DFT results

* clean copper (111) surface, reaction [C4H9S]* + Si(OH)(OtBu)3 → OH* + [C4H9S]Si(OtBu)3 (Si(OH)(OtBu)3 = tris(tert-butoxy)(hydroxy)silane) at a full inhibitor layer of butanethiol (bound by BuSH → C4H9S* + ½ H2; 6.1 per nm²), less one molecule per cell,, surface cell area 1.48 nm², p = 10 Pa: transition-state theory on rev-vdW-DF2//r2SCAN+rVV10 (remark: not checked against measurements; a surface atom is drawn up, over an unknown barrier; an inhibitor lifts off the surface, over an unknown barrier; from a constrained structure, not a true saddle; the final products' energy is unknown; with estimated vibrations) log10 of the net rate per site in s⁻¹ at 150 °C, for this reaction in the absence of competing ones -39.6, log10 of the net rate per site in s⁻¹ at 250 °C, for this reaction in the absence of competing ones -32.4, log10 of the net rate per site in s⁻¹ at 350 °C, for this reaction in the absence of competing ones -27.5
* Si0.5Ge0.5(100) terminated with OH on the Si atom and H on the Ge atom of every dimer, on alternate sides of the row, reaction Ge-H* + RuO4 → Ge-(RuO4·H)*, surface cell area 1.22 nm², p = 10 Pa: transition-state theory on r2SCAN+rVV10 (remark: this method missed its lab check on sticking probabilities; a lower, reacted state exists; an electron probably moves on adsorption; its electronic state is in doubt; one random arrangement of the alloy) log10 of the net rate per site in s⁻¹ at 150 °C, for this reaction in the absence of competing ones 4.3, log10 of the net rate per site in s⁻¹ at 250 °C, for this reaction in the absence of competing ones 4.2, log10 of the net rate per site in s⁻¹ at 350 °C, for this reaction in the absence of competing ones 4.2, log10 of the net rate per site in s⁻¹ at 450 °C, for this reaction in the absence of competing ones 4.0